At the SevenNet-l3i5 (machine-learned potential) level, NaCu3ZrTeSeS2 (space group Cm) (remark: doubtful: the cell and its end members may not have kept one structure) shows an energy relative to the composition-weighted average of NaCu3ZrSe2S2 and NaCu3ZrTe2S2 in their Cmm2 forms of -6.749 meV/atom.